DFT results

PBEsol ΔSCF on r2SCAN+rVV10 geometries run on bare monoclinic ZrO2(-111), O atom (bonded to C; one of 3 alike) of intact adsorbed Mo(CO)6, coverage 0.75 per nm² (remark: not checked against measurements) finished: core-level O 1s binding-energy shift (relative to O bonded to C in gaseous hexacarbonylmolybdenum) = -1.66 eV
HSE06 ΔSCF on r2SCAN geometries run on a-InGaZnO4 cooled at a rate of 270 × 10¹² K/s, O atom (of a hydroxyl; neighbours Ga at 1.92 Å (which has 5 O), Zn at 2.01 Å (4 O), In at 2.50 Å (5 O); H at 0.971 Å; 0.97 Å from the defect) at interstitial H (charge -1; as a hydroxyl; nearest metals Zn at 2.4 Å, Ga at 2.4 Å, Ga at 2.5 Å, In at 2.7 Å and Zn at 2.7 Å) (remark: a learned potential made the glass; the structure isn't a minimum in HSE06; it may ionize in a larger cell; metals trap two of the electrons, and in HSE06 such forms are almost never as stable as charge +1; without the cell's charged background, about 0.2 eV higher per unit of positive charge) finished: O 1s core-level binding energy shift relative to the O average in the defect-free film = 1.47 eV
HSE06 ΔSCF run on HfO2 with an interfacial layer of SiO2 on Si0.75Ge0.25(001) strained to match silicon, O atom (bonded to 2 Si at 1.64 Å with an angle of 164°; 2.4 Å into the amorphous SiO2 from the Si0.75Ge0.25/SiO2 interface at the channel's upper face) in a stack (remark: atoms' shifts narrowly missed their lab check; one small model of the interface; the alloy is an ordered stand-in) finished: O 1s core-level shift relative to the mean binding energy inside the amorphous SiO2 on the channel's top face = 0.11 eV
PBEsol ΔSCF on HSE06 geometries run on amorphous Al2O3 on amorphous In3GaZn2O8, O atom (bonded to 1 N at 1.54 Å and 2 Al at 1.79 to 1.80 Å; bonded to the added N; 4.3 Å into the amorphous Al2O3 from the interface) at an O vacancy with added N (charge +1; 5.2 Å into the amorphous Al2O3 from the interface) in a stack (remark: atoms' shifts narrowly missed their lab check; one small model of the interface; includes a wider rearrangement of the stack; a final state kept from drawing electrons into an empty level) finished: O 1s core-level shift (CLS) referenced to the same atom in the defect-free cell = 1.62 eV, initial-state contribution to the O 1s core-level shift relative to the same atom without the defect = 2.04 eV, ΔEB^final(O 1s), screening term only, vs. the same atom without the defect = -0.42 eV